[HSE06@PBE] Li2 O3 Si1 [Cmc2_1], (110) face, slab thickness = 14.0 Å: calculated band-gap energy = 5.8 eV
[DFT (PBE)] CsLiBr2 [P4/nmm], (100) surface, 15.7 Å film: calculated band-gap energy = 4.2 eV